Simulation summary

compound; system; functional; remark; range of initial-state C 1s core-level shifts among like atoms (max − min) [eV]
bare Ru(0001); "C atom (bonded to H and 2 C, and to 2 Ru of the surface; one of 2 alike) of intact adsorbed Pt(MeCp)Me3, coverage 0.99 per nm²"; r2SCAN on r2SCAN+rVV10 geometries; "partly dissociated, with a bond stretched by over 18%; at best metastable, as a reacted form is lower"; 0.18